Simulation summary

DFT-PBEsol run on AlIn3N2PAs (P1), uniaxial strain ∥ [001]: -1% finished: energy relative to the unstrained cell = 0.655 meV/atom, uniaxial stress, positive in tension = -1.109 GPa
DFT-r2SCAN run on Ga2SbS4 (I4/m), biaxially strained by +2.4% in the (001) plane finished: energy relative to the unstrained cell = 3.477 meV/atom, mean in-plane stress, positive in tension = 0.820 GPa
DFT (LDA) run on Si2CGe (I-42d), -2.25% biaxial strain in the (001) plane finished: energy relative to the unstrained cell = 11.81 meV/atom, mean in-plane stress, positive in tension = -5.910 GPa
SevenNet-l3i5 (machine-learned potential) run on MoPdNi2Ge2 (P4mm), uniaxial strain ∥ [001]: -0.5% finished: energy relative to the unstrained cell = 0.170 meV/atom, uniaxial stress, positive in tension = -0.785 GPa
GFN1-xTB (tight binding) run on AlB4N5 (R3m), -0.5% biaxial strain in the (0001) plane finished: energy relative to the unstrained cell = 0.772 meV/atom, mean in-plane stress, positive in tension = -3.593 GPa
PET-MAD-S 1.6 (machine-learned potential) run on K3ZnF6 (P-1), biaxially strained by -1.5% in the (001) plane finished: energy relative to the unstrained cell = 0.912 meV/atom, mean in-plane stress, positive in tension = -0.539 GPa
PET-OMat-S (machine-learned potential) run on HgTl2PbBr4 (C2/m), biaxially strained by -1.5% in the (010) plane finished: energy relative to the unstrained cell = 1.032 meV/atom, mean in-plane stress, positive in tension = -0.309 GPa
PET-OMAD-S (machine-learned potential) run on hafnium oxide (P42/nmc), biaxially strained by -3.6% in the (001) plane finished: energy relative to the unstrained cell = 54.65 meV/atom, mean in-plane stress, positive in tension = -23.59 GPa